Lu3BC3 [Cmcm] by r²SCAN+rVV10 => mean atomic volume 13.7 A^3/atom
Tl3InCl4 [Pmm2] by r²SCAN+rVV10 => static εr 40.0
KCu2S2 [I4/mmm] by rev-vdW-DF2 => ΔHf -0.63 eV/atom
O3-NaScO2 by HSE06 => calculated direct gap Eg^dir 6.55 eV
La2Zn2I [R-3m, No. 166] by r2SCAN => magnetization M 0.00 Bohr magnetons per atom
Zr5Sb3As [P63/mcm, No. 193] by PBEsol, at 300 K with vibrations => PBEsol volume at 300 K including vibrational effects 20.84 A^3/atom
half-Heusler LiZnSb by HSE06, on the structure from r²SCAN+rVV10, of the electrons alone, at long wavelengths => birefringence Δn calculated with HSE06 0.000, refractive index n (HSE06) 3.402
LaGaN2 [I-42d, No. 122] by HSE06 => mean atomic volume 14.5 A^3/atom
BaZnO2 [P3121, No. 152] by r2SCAN => conduction-band effective mass 0.40 m0
KHgScS3 [P21/m] by r²SCAN+rVV10 => mean atomic volume 24.6 A^3/atom
CsAgBr2 [Cmcm, No. 63] by optB86b-vdW => D_calc 5.01 g/cm³, signed distance to the hull of all other phases (positive above) -7 meV/atom
MgIr2Al [P4/mmm, No. 123] by r2SCAN => bulk resistivity at room temperature 2.1 μΩ cm
VMoB2 [Amm2, No. 38] by time-dependent LDA => main EELS peak energy (TDDFT) 25.2 eV
NaN3 [R-3m, No. 166] by r2SCAN => mean atomic volume 14.7 A^3/atom
Ba2Pd4Sb2Se [P-3m1, No. 164] by r2SCAN => mean atomic volume 25.2 A^3/atom
NaAgTe6 [R-3m, No. 166] by r²SCAN+rVV10 => magnetization M 0.00 Bohr magnetons per atom
ferroelectric LiNbO3 [R3c, No. 161] by the Bethe-Salpeter equation (on r²SCAN's bands) => BSE binding energy of the lowest singlet exciton 0.822 eV, E(first bright exciton) − E(S1) 138 meV, first bright exciton's total oscillator strength 0.19 per nm³, polarization-maximized oscillator strength of the lowest bright excitonic transition 0.3 per nm³, singlet–triplet exchange splitting of the lowest exciton 266.2 meV
CsGeF3 [R3m, No. 160] by r²SCAN+rVV10 => D_calc 4.29 g/cm³, signed distance to the hull of all other phases (positive above) 107 meV/atom, crystal binding energy relative to isolated atoms 4.15 eV/atom
SiB3N3H4 [Pmn21, No. 31] by r²SCAN+rVV10 => magnetization M 0.00 Bohr magnetons per atom
Li3Au [Fm-3m] by isotropic Eliashberg theory in PBEsol => isotropic Eliashberg Tc 1.2 K
GaO [Pbca, No. 61] by r²SCAN+rVV10 with independent particles and HSE06's gap, at 589 nm => birefringence Δn at 589 nm for a photon energy below the direct gap 0.163, refractive index at 589 nm (for photon energies below the direct gap) 2.06
ZrTiAs [I4/mmm, No. 139] by r2SCAN => D_calc 6.69 g/cm³, signed distance to the hull of all other phases (positive above) -85 meV/atom, crystal binding energy relative to isolated atoms 5.51 eV/atom, density of states at the Fermi energy 0.46 per eV per atom
Ca(SCN)2 [C2/m, No. 12] by r2SCAN => D_calc 2.02 g/cm³, signed distance to the hull of all other phases (positive above) 238 meV/atom, crystal binding energy relative to isolated atoms 5.15 eV/atom
HfZrO2Se2 [R3, No. 146], gap: HSE06, wavelength: 589, thickness: 500 by r²SCAN with spin-orbit coupling, by independent particles and with the shift to HSE06's gap, at 589 nm => real part of the refractive index at 589 nm including spin-orbit effects (provided the direct gap exceeds the photon energy) 2.89, Δn at 589 nm (with SOC, for hν < direct Eg) 0.000
Y2HS2 [P4/nmm, No. 129] by r²SCAN+rVV10 => energy width ΔE of the transparent range above the lowest plasmon resonance 0.00 eV, spectral width of the hyperbolic region 0.46 eV, chroma in the L*a*b* color space 10, CIELAB L* 46, a* value 10, yellowness (b*) -1
KAsF6 [R-3m, No. 166] by r²SCAN+rVV10 => calculated bandgap energy 6.33 eV
AgC2O2 [C2/m, No. 12] by r2SCAN => calculated bandgap energy 1.47 eV
vacancy-ordered double perovskite Cs2PtCl6 by r²SCAN with spin-orbit coupling => r2SCAN spin splitting at the valence band maximum 0.000 meV, r2SCAN-calculated Rashba SOC parameter α of the VB edge 0.00 eV Å, CB-edge spin splitting Δc from r2SCAN 0.000 meV, αR (CBM, r2SCAN) 0.00 eV Å, valley splitting at the valence band maximum (r2SCAN) 0.000 meV
PbB4O7 [Pmn21, No. 31] by r2SCAN => ΔHf -2.42 eV/atom; vs expt.: formation enthalpy = -2858 kJ/mol, or -2.468 eV/atom (298 K)
ZrSn2F8 [C2] by HSE06 => calculated direct gap Eg^dir 5.81 eV
Ag2HgTeI2 [Cmc21, No. 36] by HSE06 with spin-orbit coupling => HSE06 band gap including spin-orbit coupling 2.08 eV, HSE06 spin splitting at the valence band maximum 63 meV, HSE06 spin splitting at the conduction band minimum 27 meV, CBM Rashba splitting coefficient calculated with HSE06 0.28 eV Å, uniaxial spin fraction at the CB edge (HSE06) 88 %, overall uniaxial spin fraction at the conduction band minimum in HSE06 88 %
Ca2AsI [R-3m], temperature: 300, doping: 19 by r²SCAN's bands with HSE06+D3's correction to the gap (with spin-orbit coupling) => calculated signed energy gap Eg including SOC (negative for overlapping bands) 1.97 eV